At the r²SCAN+SOC level, Cu_Pd in MgHfPd2 (space group No. 194) (1 in 16) shows a density of states N(E) averaged over approximately EF ± 0.4 eV of 0.564 states/eV per atom.
According to HSE06, neutral Cu_i in SrCu12 (space group No. 12) (26-atom cell) has a density of states N(E) averaged over approximately EF ± 0.4 eV of 0.248 states/eV per atom.
According to vdW-DF-cx, ZrSe (space group No. 63) has a density of states N(E) averaged over approximately EF ± 0.4 eV of 0.381 states/eV per atom.
According to LDA, P_Te (10-fold site) in Tl5Te3 (space group No. 140) (1 in 12) has a density of states N(E) averaged over approximately EF ± 0.4 eV of 0.382 states/eV per atom.
At the r2SCAN level, Sb_As (next to 4 Y and 2 Zr) in Y3ZrAs4 (space group No. 65) (1 in 16) shows a density of states N(E) averaged over approximately EF ± 0.4 eV of 0.253 states/eV per atom.
At the TM level, Au_Ir in V2Ru3Ir3 (space group No. 187) (1 in 9) shows a density of states N(E) averaged over approximately EF ± 0.4 eV of 0.981 states/eV per atom.
At the PBEsol level, Al_Ge in Cr4InGeC2 (space group No. 187) (1 in 4) shows a density of states N(E) averaged over approximately EF ± 0.4 eV of 0.906 states/eV per atom, a spin polarisation near the Fermi level of 2.44 % and a maximum site-projected spin moment of 0.658 Bohr magnetons.
At the optB88-vdW level, Cl substituting for C (site 1 of 2) in Ti6C3N2 (space group C2/m) (1 in 9) shows a density of states N(E) averaged over approximately EF ± 0.4 eV of 0.393 states/eV per atom.